rhombohedral Ba$_3$Ge$_2$Te$_6$ (R$\bar{3}$c, no. 167), H interstitial by r²SCAN, against HSE06's band edges → defect's donor level, below the conduction-band bottom 0.86 eV, defect's acceptor level, above the valence-band top 1.06 eV, defect's deepest level, from the nearer band edge 0.86 eV, formation energy of interstitial H⁺ at the valence-band top 0.71 eV
cubic ScZr$_6$N$_8$ (Fm$\bar{3}$m, no. 225) by DFT (r2SCAN) → volume 12.5 Å³ per atom
monoclinic LaY$_5$W$_4$Sb$_2$O$_{24}$ (P2, no. 3) by DFT (r2SCAN) → energy above competing phases 43 meV/atom
TaW2Mo2 (I4/mmm), (110) surface by DFT (r2SCAN) → work function 4.65 eV